DFT results

Compound & System & Functional & Remark & ⁷¹Ga NMR quadrupolar coupling parameter C_Q [MHz] & Asymmetry parameter η of the electric field gradient tensor \\
\hline
amorphous InGaZnO$_{4}$ cooled from the melt at 270 K/ps & Ga atom (bonded to 4 O; 2.35 Å from the defect) at interstitial H (charge -1; as H on metal; nearest metals Zn at 1.6 Å, In at 2.1 Å, Ga at 2.3 Å, Ga at 2.9 Å and Ga at 3.0 Å) & r2SCAN & such values missed their lab check; a learned potential made the glass; usually not the lowest form at this charge & 18.0 & 0.79 \\